Calculated properties

Formula  Space group  Theory  Formation energy [eV per atom]
sodium gallate  R-3m  RPA@r2SCAN  -1.77